DFT results

Calculations on an unsupported (112) film with a thickness of 0.66 nm, made of NbP in #109 (6-atomic-layer slab, asymmetrically terminated, topmost layer Nb) with PBEsol on rescaled r²SCAN geometries (remark: functionals differ widely on its moments) yield a g(EF), electronic density of states per atom at the Fermi level of 1.07 states/(eV atom).